Simulation summary

m-hafnium oxide, Sr–H defect pair (Sr_Hf–H_i), μ_tot(q = +1) = 0 μB, μ_tot(q = 0) = 1 μB
functional: HISS
remark: one charge is never the lowest (negative U); such values missed their lab check
Eem^vert (e⁻ capture, initial q = +1): 0.30 eV

α-quartz SiO2 (P3221), As on Si's site next to a vacancy of O, net spin 0 μB at charge +1 and 1 μB at charge 0, in a metastable form at charge +1
functional: HISS
remark: such values missed their lab check
Eem^vert (e⁻ capture, initial q = +1): 1.38 eV
vertical photoionisation energy for electron release from charge state 0: 5.66 eV
vertical emission energy for recombination of a valence band hole with the defect in charge state 0: 3.31 eV
vertical hole photoionization energy of the defect in charge state +1: 7.60 eV

diamond cubic silicon (Fd-3m), substitutional Rh dopant (Rh_Si), μ_tot(q = 0) = 1 μB, μ_tot(q = -1) = 0 μB
functional: HISS
remark: such values missed their lab check
Eem^vert (e⁻ capture, initial q = 0): 0.15 eV
vertical photoionisation energy for electron release from charge state -1: 0.55 eV
vertical emission energy for recombination of a valence band hole with the defect in charge state -1: 0.87 eV
vertical hole photoionization energy of the defect in charge state 0: 1.28 eV

β-silicon nitride (P63/m), substitutional Y impurity at the Si site (Y_Si), μ_tot(q = 0) = 1 μB, μ_tot(q = -1) = 0 μB
functional: HISS
remark: such values missed their lab check
Eem^vert (e⁻ capture, initial q = 0): 4.58 eV
vertical photoionisation energy for electron release from charge state -1: 6.43 eV
vertical emission energy for recombination of a valence band hole with the defect in charge state -1: 0.20 eV
vertical hole photoionization energy of the defect in charge state 0: 2.04 eV

beta-gallium oxide (C2/m), vacancy–H defect pair (Vac_O–H_i), O site, CN = 3 (Ga), d_avg = 1.91 Å, M = 1 μB (q = +2), 0 μB (q = +1), metastable at q = +2
functional: DD-r²SCAN
remark: one charge is never the lowest (negative U); the pair isn't bound at some charges; such values missed their lab check
Eem^vert (e⁻ capture, initial q = +2): 3.34 eV

4H-silicon carbide, W interstitial (W_i), μ_tot(q = +3) = 1 μB, μ_tot(q = +2) = 0 μB
functional: HISS
remark: such values missed their lab check
Eem^vert (e⁻ capture, initial q = +3): 2.36 eV
vertical photoionisation energy for electron release from charge state +2: 3.25 eV
vertical emission energy for recombination of a valence band hole with the defect in charge state +2: 0.43 eV
vertical hole photoionization energy of the defect in charge state +3: 1.32 eV

cubic diamond (carbon), monovacancy (Vac_C), μ_tot(q = -1) = 3 μB, μ_tot(q = -2) = 2 μB
functional: r²SCAN
remark: such energies were too low in their lab check
Eem^vert (e⁻ capture, initial q = -1): 0.08 eV
vertical photoionisation energy for electron release from charge state -2: 0.28 eV
vertical emission energy for recombination of a valence band hole with the defect in charge state -2: 4.07 eV
vertical hole photoionization energy of the defect in charge state -1: 4.28 eV

wurtzite gallium nitride (P63mc), F–vacancy defect pair (F_N–Vac_Ga), μ_tot(q = +2) = 1 μB, μ_tot(q = +1) = 2 μB
functional: HISS
remark: the spin is unsure; may be a broken-symmetry spin state; such values missed their lab check
Eem^vert (e⁻ capture, initial q = +2): 2.34 eV
vertical photoionisation energy for electron release from charge state +1: 3.80 eV
vertical emission energy for recombination of a valence band hole with the defect in charge state +1: 0.26 eV
vertical hole photoionization energy of the defect in charge state +2: 1.72 eV